Crystal & Symmetry & System & Functional & Remark & Result \\
\hline
GeI$_2$/MoO$_3$ vdW heterojunction & - & - & r²SCAN+rVV10 & unreliable, as it has next to no gap & binding energy per unit area 9.10 meV Å⁻²; d$_{int}$ 3.16 Å; dipole-induced potential step at the interface -1.02 eV \\
F-43m ZnS(110) on C2/c Nb2O5(100) & - & - & r²SCAN+rVV10 with HSE06 band edges & - & valence-band offset (ZnS minus Nb$_2$O$_5$) 2.21 eV; conduction-band offset (ZnS minus Nb$_2$O$_5$) 1.51 eV \\
Fm-3m Mg2Si(111) on R3m KBrO3(11-20) & - & - & r²SCAN+rVV10 & - & interfacial work of separation 0.912 J/m²; shortest interatomic distance across the interface 1.87 Å; interfacial dipole shift -0.588 eV \\
Ta$_3$B$_2$C & No. 65 & - & r2SCAN & - & E$_{form}$ -0.72 eV atom⁻¹ \\
tetragonal GeO$_2$ (100)/TiO$_2$ (100) [P4$_2$/mnm] interface & - & - & r²SCAN+rVV10 & - & interfacial work of separation 2.66 J/m²; shortest interatomic distance across the interface 1.89 Å; interfacial dipole shift 0.965 eV \\
cubic VH$_2$ (110)/cubic BAs (110) interface & - & - & r²SCAN+rVV10 & - & shortest interatomic distance across the interface 1.83 Å; interfacial dipole shift -1.22 eV \\
cubic NaBr (100)/tetragonal CuInSe$_2$ (110) interface, lattice match 3 & - & - & r²SCAN+rVV10 & - & interfacial work of separation 0.198 J/m²; shortest interatomic distance across the interface 2.84 Å; interfacial dipole shift -0.781 eV \\
PdS$_2$/HfS$_2$ vdW heterojunction & - & - & r²SCAN+rVV10 with HSE06 band edges & - & conduction-band offset (PdS$_2$ minus HfS$_2$) 0.844 eV \\
Zr$_3$P & No. 63 & (023) surface plane & r2SCAN & - & surface energy γ 1.83 J/m² \\
Fm-3m Ir(111) on P42/nmc HfO2(101) & - & - & r²SCAN+rVV10 & - & shortest interatomic distance across the interface 2.09 Å; interfacial dipole shift 0.522 eV \\
P63/mmc Tc(10-10) on Fm-3m MgO(100) & - & - & r²SCAN+rVV10 & this method failed a lab check: work of separation & interfacial work of separation 1.03 J/m² \\
ErPt6Ga & P4/mmm & - & r2SCAN & - & E$_{form}$ -0.80 eV atom⁻¹ \\
Fm-3m HfC(100) on Fm-3m MgO(100) & - & - & r²SCAN+rVV10 & - & shortest interatomic distance across the interface 2.39 Å; interfacial dipole shift 1.00 eV \\
Ti (0001) on top of LiYF$_4$ (101) & - & - & r²SCAN+rVV10 with HSE06 band edges & - & n-type Schottky barrier 3.12 eV \\
Zr$_5$Te$_4$ & No. 87 & - & r2SCAN & - & total magnetic moment per atom 0.00 μB/atom \\
Pm-3m TmTl(100) on Fm-3m MnSe(100) & - & - & r²SCAN+rVV10 & - & shortest interatomic distance across the interface 2.85 Å; interfacial dipole shift -0.0319 eV \\